DFT-r2SCAN run on Mg3NbO5 (P1) finished: formation enthalpy = -2.90 eV per atom
DFT-r2SCAN run on HfFeSi3 (Immm) finished: formation enthalpy = -0.38 eV per atom
DD-r2SCANH run on MgSiO3 (P63/mmc) finished: calculated band gap E_g = 6.84 eV [experiment: MgSiO3 (enstatite, Pbca): band gap 8.8 eV (300 K, normal-incidence specular reflectance)]
r2SCAN+U run on Cs12Ba6MnMo11O48 (P1) finished: G = 15 GPa, tensile modulus = 40 GPa
DFT-r2SCAN run on MnWN2 (P63/mmc), (0001) surface (remark: perhaps lowered by a distortion) finished: E_surf = 2.45 J m⁻²
DFT-r2SCAN run on NaTaNb2N4 (Pmma), (011) surface finished: vacuum work function = 3.17 eV
DFT-r2SCAN run on (114)-oriented Mn4Rh2IrGa surface (I-4m2) finished: vacuum work function = 4.68 eV
a test of r2SCAN+rVV10's magnetic order (no splitting calculated) run on Er6CoBr10 (P-1) (remark: not an altermagnet) finished: HSE06-calculated average altermagnetic (AM) splitting of opposite-spin bands = 0.000 eV
r2SCAN, with a core hole run on Ta2Mn3Fe (P63/mmc), element: Mn finished: mean Mn 2p3/2 BE (with core hole) = 638.54 eV, range of Mn 2p3/2 core-level binding energies across sites = 0.00 eV
DFT-r2SCAN run on Co2MnO5(OH) (Pmn21) (remark: the magnetic order is undecided) finished: maximum local moment m_max = 2.32 μ_B, magnetisation μ_0M = 0.00 T, ferromagnetic stabilization energy relative to the lowest competing magnetic order = -2 meV per magnetic atom
DFT-r2SCAN run on YZnGaO4 (Cm) finished: ρ = 5.56 g/cm^3, signed distance to the hull of all other phases (positive above) = 37 meV/atom, E_coh = 5.42 eV per atom
DFT-HSE06 run on K2NaLiNb4O8 (P-3m1) finished: calculated min. direct gap = 2.33 eV, bandgap calculated with spin–orbit coupling (SOC) = 2.21 eV